First-principles data

Calculations on the band of the Zn-C stretch of CH2 bonded to C and Zn (one mode per cell) at the reacting site after the step O-H* + ZnEt2 → O-ZnEt* + C2H6 on hydroxylated monoclinic HfO$_2$($\bar{1}$11) slab carrying 2.3 bridging and 2.3 terminal OH groups per square nanometer (1.3 nm² cell) with r2SCAN+rVV10 (remark: not checked against measurements; the product may have lower forms) yield an absolute IR intensity A per cell (E-field perpendicular to the surface) of 3.6 km/mol. With r2SCAN+rVV10, we obtain for the band of the rock of CH2 bonded to C and Si (mixed with the rock of CH2 bonded to two C; the lower in wavenumber of 2 such; one mode per cell) at the reacting site after the step O-H* + Si(nPr)(OMe)3 → O-Si(nPr)(OMe)2* + MeOH on amorphous SiO2 with 4.1 OH per nm² (1.5 nm² cell) (remark: not checked against measurements; one small patch, and a learned potential made the glass; the product may have lower forms; less sure, as it couples to atoms that were held) an absolute IR intensity A per cell (E-field perpendicular to the surface) of 6.9 km/mol. With DFT (PBEsol), we obtain for the band of the rock of CH3 bonded to N (the 2nd highest in wavenumber of 3 such; 6 modes per cell) at the reacting site after the step Hf(NEtMe)4 → Hf(NEtMe)3* + NEtMe* on bare (0001)-oriented β-Si$_3$N$_4$ surface (1.5 nm² cell) (remark: not checked against measurements; the product may have lower forms) an absolute IR intensity A per cell (E-field perpendicular to the surface) of 5.4 km/mol. With rev-vdW-DF2, we obtain for the band of the bend of NH bonded to Mo and Si (the lower in wavenumber of 2 such; one mode per cell) at the reacting site after the step N-H* + MoO2Cl2 → N-MoO2Cl* + HCl on Si(100)-(2×1) with 0.5 ML NH$_2$ and 0.5 ML H (one of each on every dimer, NH$_2$ all on one side of the row) (1.2 nm² cell) (remark: not checked against measurements; the product may have lower forms) an absolute IR intensity A per cell (E-field perpendicular to the surface) of 3.5 km/mol. Calculations on the band of the twist of CH2 bonded to C and S (mixed with the rock of CH3 bonded to C; one mode per cell) at the reacting site after the step EtSH → SEt* + H* (EtSH dissociates at a bond to H) on clean Ru(0001) surface (1.0 nm² cell) with r2SCAN+rVV10 (remark: not checked against measurements; the product may have lower forms) yield an absolute IR intensity A per cell (E-field perpendicular to the surface) of 0.1 km/mol. Calculations on the band of the bend of OH bonded to two Al (the highest in wavenumber of 4 such; one mode per cell) at the reacting site before the step O-H* + SiMe3Cl → O-SiMe3* + HCl on hydroxylated α-Al2O3(0001), with 15.3 bridging OH per nm² (1.4 nm² cell) with DFT (PBEsol) (remark: not checked against measurements; rough, from few k-points) yield an I$_{IR}$ per cell (in-plane, x + y) of 83 km/mol.